Calculations on the etch step I2(g) → I (on the site's neighbour I) + I (on the site's neighbour Si), with the surface's Si-Si (the named bond) parted (the first reaction of I2 near the Si-Si chain bond of (*Si)(*SiH)SiI2; once the site has reacted with 1 HI) on Si(110) surface with each topmost Si atom bonded to one H atom (cell area 1.25 nm²) with HSE06-D3(BJ)//r²SCAN+rVV10 (remark: its k-points omit Γ, so the gap may be too wide) yield a calculated gap of the thin slab with its surface states (before the step) of 2.22 eV, a highest occupied level of the slab (before the step, relative to vacuum) of -5.85 eV, a lowest unoccupied level of the slab (before the step, relative to vacuum) of -3.63 eV, a calculated gap of the thin slab with its surface states (at the transition state) of 1.71 eV and a calculated gap of the thin slab with its surface states (with the products adsorbed) of 1.59 eV.

With DFT-HSE06, we obtain for a Li interstitial defect paired with B at the Si position (Liᵢ–B_Si) in low quartz (silicon dioxide) (charge -1, spin 1/2, about C1 symmetry, nucleus: Si with 4 O at 1.66 to 1.75 Å and 1 Li at 2.60 Å, with the most spin) (remark: this charge is never the stable one; the isotropic part lacks core polarization) an isotropic ²⁹Si hyperfine coupling a of -737 MHz and an axial ²⁹Si hyperfine coupling b (A∥ = a + 2b) of -34.8 MHz.

With rev-vdW-DF2, we obtain for an ordered monolayer of the phosphonic acid C6H7O3P (R-PO(OH)2 → RPO3* + H2, R = phenyl) on Rh(111) (clean surface) (molecules packed at 3.22 per nm², 1 to a cell) (remark: this kind of calculation missed its lab check) a monolayer thickness (from the uncoated surface's top atom to the molecules', not counting H) of 7.1 Å.

With scalar-relativistic r²SCAN, we obtain for a neutral Os atom interacting with a neutral Tl atom in vacuum (lowest state found, referenced to the free atoms) (remark: not checked against measurements) an interaction energy (1 Å apart) of 351.8 eV and an interaction energy (1.1 Å apart) of 224.4 eV.